* Sb4SeTe5 (P1): SevenNet-0+D3(BJ) (machine-learned potential) ΔE_f -0.17 eV per atom